DFT results

crystal; symmetry; system; method; remark; surface formation energy [J m⁻²]
MnNi4; Cmmm; (001) surface plane; DFT-r2SCAN; -; 2.49
Al2TeS2; Cc; (010) surface; DFT-r2SCAN; -; 0.31
Bi5Ru2O12; C2/m; (11-2) surface; DFT-r2SCAN; -; 0.45
PbZnF6; R-3; (01-15) surface plane; DFT-r2SCAN; -; 0.51
EuHfF7; P21/m; (110) surface; r²SCAN+rVV10; may be polar; 0.59
IrAu8; I4/mmm; (110) surface plane; DFT-r2SCAN; -; 1.09
Mn2Ge; P63/mmc; (0001) surface plane; DFT-r2SCAN; -; 1.25
KCuHfS3; Cmcm; (011) surface plane; DFT-r2SCAN; -; 0.49
Ba5Pt2O9; P321; (11-20) surface plane; DFT-r2SCAN; -; 0.70
manganese tetrafluoroborate; Pnma; (001) surface plane; r²SCAN+U; -; 0.20
Na3BeAlSi2O8; P21212; (111) surface plane; DFT-r2SCAN; may be polar; 1.13
CoAl2; Fd-3m; (100) surface plane, spin polarization neglected; DFT-r2SCAN; -; 1.90
Tl4SI2; Pbam; (010) surface; r²SCAN+rVV10; -; 0.23
CuSbAs2; I-42d; (112) surface; r²SCAN+rVV10; -; 0.56
Ti6PtGa; Pm-3; (312) surface plane; DFT-r2SCAN; -; 2.10
C12H7O3F; P-1; (10-1) surface plane; r²SCAN+rVV10; -; 0.18